{"compound": "MgTi₂V₂N₅", "space_group": "C2/m", "method": "DFT-r2SCAN", "enthalpy of formation [eV per atom]": -1.54}
{"compound": "CeCoB₄", "space_group": "I4/mmm", "method": "DFT-r2SCAN", "enthalpy of formation [eV per atom]": -0.59}
{"compound": "BeAlBO4", "space_group": "Pc", "method": "DFT-r2SCAN", "enthalpy of formation [eV per atom]": -2.91}
{"compound": "Ga₇C", "space_group": "C2/m", "method": "DFT-r2SCAN", "enthalpy of formation [eV per atom]": 0.04}
{"compound": "Ca₃AlSb₃", "space_group": "Pnma", "method": "r2SCAN+rVV10", "enthalpy of formation [eV per atom]": -1.02}
{"compound": "Ca₂Cu₃Mn₃Tc₈O₂₄", "space_group": "Pm-3", "method": "r2SCAN+U", "enthalpy of formation [eV per atom]": -1.84}
{"compound": "TaV₂C₂", "space_group": "C2/m", "method": "DFT-r2SCAN", "enthalpy of formation [eV per atom]": -0.63}
{"compound": "La₄Zn₅P", "space_group": "P-1", "method": "DFT-r2SCAN", "enthalpy of formation [eV per atom]": -0.64}